Calculated properties

Q: What does r²SCAN give for fcc-Cu(111)/hcp-Ru(0001)/fcc-Cu(111) with a 4-atomic-layer Ru film (bottom/middle/top, surface cell ratio 13:12:13, ε_max = 1.8%, in-plane rotation of close-packed rows between adjacent crystals 16° (lower interface), 16° (upper interface), leads co-oriented) (remark: this method missed its lab check; an idealized interface)?
A: The Ru/upper Cu interface work of adhesion is 3.29 J m⁻².

Task: estimate the r2SCAN-D4//ωB97X-D3(BJ) result for the gas-phase dissociative ionization e⁻ + Si(SiMe3)Cl2 → SiCl2 + SiMe3⁺ + 2 e⁻ (remark: not checked against measurements).
Answer: thermodynamic threshold (T = 0 K) 8.22 eV

Task: estimate the r²SCAN result for interstitial C in Mo in Im-3m (remark: not checked against measurements).
Answer: relative formation energy of C (most stable site = 0) 0.00 eV

Q: What does DD-r2SCAN give for the Al-O pair (Al_{Si}–O_{i}) in β-Si3N4 (ground-state structure at each charge state q) (remark: the supercell may bias an open shell's anisotropy; not checked against measurements)?
A: The slope of the defect formation energy versus biaxial strain in the (001) plane (tensile positive) for charge state 0 is -155 meV/%, the rate of change of the formation energy with uniaxial-stress tensile strain along [100], q = 0, lowest value over orientations is -48 meV/% and the dE_f/dε for uniaxial stress ∥ [100] (ε > 0 in tension, q = 0, max. over orientations) is -38 meV/%.

Q: What does r²SCAN give for Al on Si's site in NiSi in Pnma?
A: The ΔV_rel, 192-site supercell is 1.6 Å^3, the nearest defect atom–Ni distance is 2.37 Å, the off-center displacement of the Al defect atom is 0.09 Å and the net atomic charge of the Al defect atom from Bader analysis is 1.99 e.

Q: What does PBEsol on rescaled r2SCAN geometries give for an isolated [100] nanowire with a diameter of 0.57 nm, made of Mo2N (molybdenum nitride) in I41/amd, No. 141 (9-atom Mo6N3 repeat unit) (remark: partly reconstructed from the ideal cut)?
A: The maximum atomic magnetic moment is 0.20 μ_B, the lowest site magnetic moment (largest moment taken as positive) is -0.04 μ_B and the net total of the atom-resolved magnetic moments (9-atom cell) is 0.58 μ_B.

Task: estimate the HSE06 on r2SCAN geometries result for an O atom (bonded to 1 In, 1 Ga and 2 Zn; 3.87 Å from the defect) at interstitial H (charge +1; as a hydroxyl; nearest metals Ga at 2.5 Å, Ga at 2.5 Å, In at 2.6 Å, Ga at 2.7 Å and In at 3.1 Å) in amorphous In-Ga-Zn oxide (In:Ga:Zn = 2:2:1) (remark: such values missed their lab check; a learned potential made the glass).
Answer: ¹⁷O quadrupolar coupling constant C_Q 2.03 MHz

Q: What does RPBE//PBE0-D3(BJ) give for the gas-phase reaction WO3 → WO2 + O (remark: not checked against measurements)?
A: The Δ_rH(298 K) is 604.3 kJ mol⁻¹.

Q: What does r2SCAN+rVV10 give for Cd-substituted perovskite SrTiO3 (1 Cd on Sr sites per 8 formula units) (fully relaxed, space group C2) (remark: not checked against measurements)?
A: The ⟨Sr–X⟩ bond length is 2.691 Å, the minimum Sr bond distance d_min is 2.518 Å, the effective number of nearest neighbors around Sr is 10.6, the maximum strontium offset with respect to its site in the ideal structure is 0.08 Å, the ⟨Cd–X⟩ bond length is 2.539 Å and the minimum Cd bond distance d_min is 2.344 Å.

Q: What does r²SCAN give for an O atom (bonded to 1 In and 2 Zn; 3.70 Å from the defect) at an O vacancy (charge 0; the missing O was bonded to 1 In and 3 Zn; nearest metals Zn at 1.8 Å, In at 1.9 Å, Zn at 2.3 Å and Zn at 2.7 Å) in amorphous InGaZnO4 of low density (5.24 g/cm³) (remark: such values missed their lab check; a learned potential made the glass; the sign means little, as η is near 1)?
A: The ¹⁷O quadrupolar coupling constant C_Q is 4.38 MHz and the EFG asymmetry parameter η is 0.91.

Task: estimate the r2SCAN-D4//ωB97X-D3(BJ) result for gaseous NH2F (name: fluoroamine) (remark: not checked against measurements).
Answer: first adiabatic ionization energy 10.14 eV, AEA to a weakly bound anionic complex of fragments 1.37 eV and anion VDE (anion is a weakly bound complex of fragments) 3.63 eV

Q: What does LAK on r2SCAN geometries give for an O atom (bonded to 1 Ga and 2 Zn at 1.84 to 1.94 Å) in amorphous gallium zinc oxide with an atomic Ga:Zn ratio of 1:2 (undefected host, quenched structure no. 2) (remark: such values missed their lab check; a learned potential made the glass)?
A: The ¹⁷O quadrupolar coupling constant C_Q is 5.55 MHz.

Q: What does r2SCAN-D4//ωB97X-D3(BJ) give for dissociative electron capture by gaseous AsOCl to give AsCl + O⁻ (remark: not checked against measurements)?
A: The thermodynamic threshold (T = 0 K) is 3.72 eV.

Q: What does r2SCAN+rVV10 give for InCl3 adsorbed on the clean, buckled-dimer Ge(100)-p(2×2) surface (molecularly adsorbed at 0.78 per nm²) (remark: partly dissociated, with a bond stretched by over 18%; at best metastable, as a reacted form is lower in r2SCAN+rVV10)?
A: The surface deformation energy is 0.70 eV, the adsorbate distortion energy is 2.19 eV, the interaction energy of the strained adsorbate and surface in the distortion/interaction analysis is -5.65 eV, the nonlocal correlation contribution to the adsorption energy (dispersion) is -0.34 eV, the ΔZPVE upon adsorption is 0.01 eV and the harmonic wavenumber of the highest-frequency adsorbate mode is 372 cm⁻¹.

Q: What does r2SCAN on HSE06 geometries give for B on Si's site in 4H-SiC in P63mc (4H polytype, charge 0, spin 1/2, on the hexagonal site of Si, about Cs symmetry, nucleus: C with 1 B at 1.66 Å and 3 Si at 1.90 to 1.92 Å, 3.14 Å from the atom with the most spin) (remark: in a test radical the isotropic part was over 25% off the all-electron value)?
A: The ¹³C Fermi contact term a is 10.4 MHz and the ¹³C anisotropic hyperfine parameter b (A∥ = a + 2b) is 4.03 MHz.

Q: What does RPBE//rev-vdW-DF2 give for *SiCl2I2 → *SiClI2 + *Cl on CoSi2(111) (Si-terminated) (remark: not checked against measurements)?
A: The ΔE_rxn (species adsorbed separately) is -0.49 eV.